Computed values

When defect complex of an oxygen vacancy and an added hydrogen atom near the a-HfO2/a-SiO2 heterointerface (at a depth of 1.5 Å in amorphous SiO2 from interface 1) is calculated with r2SCAN (remark: one site in one model; not checked against measurements), the binding energy relative to interstitial H 4.0 Å into amorphous SiO2, bound positive, midgap Fermi level of amorphous HfO2 is 1.74 eV.